Calculated properties

1. GaMgPt2 in P4/mmm: WC density of states within about 0.2 eV of the Fermi level 0.294 states/eV per atom, mean Fermi velocity 7.347 10⁵ m/s
2. ordered Cs0.25Rb0.75HSe in P1: DFT (PBEsol) mean electron effective mass 0.33 m_e
3. Bi2InP2Tl3 in C2: MACE-MPA-0 (machine-learned potential) transverse speed of sound in a polycrystal 1.190 km/s, elastic Debye temperature 123.7 K
4. ordered Sr0.25Ca0.75S in P4/mmm, under uniaxial strain of +1.5% in the [110] direction: BEEF-vdW volume 25.2 Å³/atom
5. baddeleyite-type O2Ti in P2_1/c: r2SCAN+D3(BJ) static dielectric constant 26.2; vs lab value: O2Ti (phase not stated): static permittivity 85 (at 1 MHz)
6. ordered Ti2Mo0.5W0.5Al3 in C2/m: DFT (r2SCAN) formation energy -0.36 eV/atom
7. Mg3Hg3Se4Te2 in P3m1: HSE12 calculated smallest direct gap 0.649 eV
8. AuCoTe2 in P6_3/mmc: DFT (r2SCAN) formation energy -0.07 eV/atom